r2SCAN+rVV10 run on a free-standing (001) film of 8 cation layers cut from polar orthorhombic (Pca21) HfO2, polar axis c, bare, faces named by its polarization as cut (remark: not checked against measurements; the film left that phase as it relaxed, and what it became depends on the search) finished: surface excess energy per unit area relative to the parent crystal, averaged over both sides = 1.847 J/m^2, total energy relative to the bulk m-phase (P21/c) = 422.3 meV per cation, vacuum level offset ΔE_vac (positive polar face minus negative polar face) = 0.00 eV